| compound | space group | system | method | remark | result |
|---|---|---|---|---|---|
| Zr4PN2 | Cmcm | neutral He in an interstitial position, 28 atoms/cell | HISS | - | near-Fermi-level density of states (DOS, window half-width ≈ 0.4 eV) 0.332 states/eV per atom |
| Rh2Co3Ni | P3m1 | - | rev-vdW-DF2 | doubtful: it includes the strain energy of another functional's geometry | formation energy 0.08 eV/atom |
| BaUTe4 | C2/m | (100) surface, 6.1 Å film | r²SCAN | - | theoretical band gap 0.00 eV |
| Cd3Zn2Se2Te3 | R3m | - | HSE | - | formation energy -0.67 eV/atom |
| VPd6Cu5 | Cmmm | - | GGA-PBEsol | without LO-TO splitting | highest Γ-point phonon frequency 245 cm-1 |
| K3NaAu2Bi2 | Pm | - | GGA-PBEsol | doubtful | one-third of the trace of the high-frequency dielectric tensor 11.18; isotropically averaged refractive index n(λ → ∞) 3.344 |
| NiAuIn4 | P4/mmm | - | r²SCAN+rVV10 | - | cell volume per atom 21.1 Å³ per atom |
| Ta3WCu4Al4 | Cm | - | AM05 | doubtful: it includes the strain energy of another functional's geometry | formation energy -0.22 eV/atom |